First-principles data

Q: What does r2SCAN give for the (100) surface plane of tetragonal Cs2AuBr7 in #139 (t_film = 4.0 Å)?
A: The γ_surf is 0.11 J/m^2.

Task: estimate the r2SCAN result for the (001) surface plane of monoclinic Ag2CuIn4 in #12 (t_film = 16.2 Å).
Answer: γ_surf 0.68 J/m^2

Task: estimate the HSE06 result for the (110) surface plane of cubic VMo in #221 (t_film = 12.9 Å) (remark: doubtful: it includes the strain energy of another functional's geometry).
Answer: γ_surf 3.08 J/m^2

Q: What does MACE-MPA-0 (machine-learned potential) give for the (110) surface of Co3GaAl2 in P4/mmm (8.0 Å film)?
A: The γ_surf is 1.87 J/m^2.

Q: What does SevenNet-l3i5 (machine-learned potential) give for the (11-20) surface plane of rhombohedral Mg2Zn3Se4Te in #160 (t_film = 6.2 Å)?
A: The γ_surf is 0.34 J/m^2.

Task: estimate the r2SCAN+SOC result for the (101) surface plane of tetragonal La2Rh2Pd in #127 (t_film = 3.4 Å) (remark: doubtful: it includes the strain energy of another functional's geometry).
Answer: γ_surf 0.97 J/m^2

Task: estimate the PBEsol+SOC result for the (001) surface plane of tetragonal MoCo8 in #139 (t_film = 3.5 Å) (remark: doubtful).
Answer: γ_surf 3.01 J/m^2

Task: estimate the PBEsol result for the (0001) surface plane of rhombohedral V4Mo in #166 (t_film = 4.3 Å).
Answer: γ_surf 3.08 J/m^2

Task: estimate the MACE-MPA-0 (machine-learned potential) result for the (11-20) surface of Ti4CrAlC2 in P-6m2 (4.5 Å film).
Answer: γ_surf 2.24 J/m^2

Task: estimate the PET-MAD-S 1.6 (machine-learned potential) result for the (11-20) surface of LiBaAlF6 in P312 (5.1 Å film).
Answer: γ_surf 0.57 J/m^2

Q: What does HSE06 give for the (10-11) surface plane of trigonal La2Pd6In in #164 (t_film = 11.6 Å) (remark: doubtful: it includes the strain energy of another functional's geometry)?
A: The γ_surf is 1.08 J/m^2.

Task: estimate the r2SCAN result for the (10-10) surface plane of hexagonal Nb2IrAl3 in #194 (t_film = 13.4 Å).
Answer: γ_surf 1.92 J/m^2